Calculated properties

MgPb3S4 (No. 166) by DFT-PBEsol (remark: doubtful: the gap is so narrow that the bands may be inverted) → effective mass of electrons 0.26 m_0
Mo2Se3Te (No. 12) by OFR2 (remark: doubtful) → effective mass of electrons 0.59 m_0
BaYAgSSe2 (No. 63) by DFT-HSE06 → effective mass of electrons 0.55 m_0
MgCdHg4Zn2Te8 (No. 8) by DFT-r2SCAN → effective mass of electrons 0.04 m_0